{"formula": "orthorhombic In2NiY", "sg": "Cmcm, No. 63", "xc": "PBEsol", "mean density of states in a window of roughly ±0.4 eV centred on EF [states/eV per atom]": 0.471}
{"formula": "Hf3ZrBi2As2", "sg": "P3m1", "xc": "HSE06", "mean density of states in a window of roughly ±0.4 eV centred on EF [states/eV per atom]": 0.234}
{"formula": "triclinic Ga9Ag3Sr", "sg": "P-1, No. 2", "case": "neutral vacancy on the gallium sublattice (site 5 of 5), 26-atom cell", "xc": "HSE06", "mean density of states in a window of roughly ±0.4 eV centred on EF [states/eV per atom]": 0.284}
{"formula": "tetragonal Al3CuRu2", "sg": "P4/mmm, No. 123", "xc": "HSEsol", "mean density of states in a window of roughly ±0.4 eV centred on EF [states/eV per atom]": 0.216}